Pt2ZrS6 [#12], two-dimensional structure, 2 layers
functional: r²SCAN+D3(BJ)+SOC
remark: doubtful: the cells may differ in a second way, such as a distortion that only some of them made, so their differences needn't come from the stated change
computed band gap: 1.30 eV

Ba2Lu2O5 [P4/mmm]
functional: r²SCAN+D3(BJ)
computed widest gap near the Fermi level: 2.344 eV
computed gap between filled and empty levels: 2.344 eV

GdPt2In [P63/mmc], (10-10) surface, 3.9 Å film
functional: HISS
computed band gap: 0.00 eV

MgCa2Ba [#123], Zn replacing Mg, 1 in 8
functional: DFT-HSE06
density of states within about 0.4 eV of the Fermi level: 0.993 states/eV per atom

Au5Sc [#12], (010) surface, 4.1 Å film
functional: DFT-PBEsol
density of states within about 0.2 eV of the Fermi level: 0.525 states/eV per atom

Al3Pt2 [#164], Bi replacing Pt, 1 in 12
functional: DFT-PBEsol
substitution energy: 5.11 eV

InNb3 [#223], Ir replacing In, 1 in 8
functional: DFT-PBEsol
density of states within about 0.4 eV of the Fermi level: 1.175 states/eV per atom

AuLaO3 [#11], (100) surface, 15.3 Å film
functional: DFT-PBEsol
surface energy: 0.62 J/m2

GaAgCa2N [#11], (001) surface, 7.4 Å film
functional: N12
computed band gap: 0.00 eV

VYGe [#129]
functional: DFT-PBEsol
elastic constant C13: 66.80 GPa
elastic constant C33: 165.6 GPa
elastic constant C44: 70.25 GPa
largest spin moment on one atom: 0.207 μB
Poisson's ratio (Hill average): 0.291

Zr3C2O [#12], N replacing O, 1 in 6
functional: DFT-r2SCAN
substitution energy: 1.87 eV

tetragonal TaAgO3, (101) surface, 9.6 Å film
functional: DFT-r2SCAN
electron affinity: 4.08 eV